Ga4InAlP4Sb2 (C2, #5) | HSE | mean distance from In to its 4 nearest neighbours 2.642 Å | mean distance from Al to its 4 nearest neighbours 2.503 Å
GaIn3S4Te2 (P1, #1) | r²SCAN | mean distance from In to its 4 nearest neighbours 2.620 Å
AlGaInPAs2 (Cm, #8) | r²SCAN | mean distance from In to its 4 nearest neighbours 2.592 Å
Ga4InSb3Te3 (Pmm2, #25) | r²SCAN | mean distance from In to its 4 nearest neighbours 2.800 Å